crystal, method, "mean surface energy γ of the equilibrium morphology (slabs relaxed by ML force field, not by DFT) [J m-2]", "area fraction of the dominant facet family in the Wulff shape (MLIP-relaxed slabs, no DFT relaxation) [%]", flatness of the Wulff polyhedron based on surface slabs relaxed only with a machine-learned force field, "equilibrium morphology elongation (slabs optimised with an ML potential, not with DFT)", "Wulff particle sphericity Ψ (surface slabs relaxed by a machine-learning force field, not DFT)"
scheelite-type ZrGeO4, "a learned potential, on slabs that it relaxed and DFT didn't", 1.67, 33, 1.34, 1, 0.95